Calculated properties

At the HSE06 level, CdHf2O5 (Cc) shows a theoretical direct band gap of 4.95 eV and a theoretical Eg (with SOC) of 4.94 eV.
At the r2SCAN+DMFT at 600 K with a fixed double counting level, Fe4AlGeSi3 (P4mm) (double counting: fixed, bands: r2scan, kelvin: 600) shows a smaller of the magnetic-ion shares of the valence and conduction band edge states in DMFT, taken as 0 when no gap exists or a wide band sets it of 0.00 %.
At the r2SCAN+U level, CrTc2O2F7 (C2) shows a ρ of 4.55 g cm⁻³ and a decomposition energy (negative if stable) of 6 meV atom⁻¹.
At the r2SCAN level, Sr3YCu8O16 (P-4) shows a theoretical band gap of 0.00 eV.
According to r2SCAN+rVV10, Y2Mn3P4 (P21/m) has a maximum local magnetic moment of 3.77 μ_B, a magnetization of 0.00 T and an energy by which FM order is favored over the best competing order of -342 meV per magnetic atom.
At the r2SCAN level, Sm4EuNi3C (Cmcm) shows a ρ of 7.81 g cm⁻³, a decomposition energy (negative if stable) of 71 meV atom⁻¹ and a density of states at the Fermi level of 0.72 per eV per atom.
According to r2SCAN, GeIrO4 (Cmmm) has a maximum local magnetic moment of 0.32 μ_B, a magnetization of 0.00 T, an abs(P(EF)) of 0.00 % and an energy by which FM order is favored over the best competing order of -13 meV per magnetic atom.
At the the Wannier-Mott model (on r2SCAN's masses and permittivity) level, MgCdSe2 (I-42d) (remark: by the Wannier-Mott model) shows a theoretical binding energy of the exciton associated with the optical gap of 0.06 eV.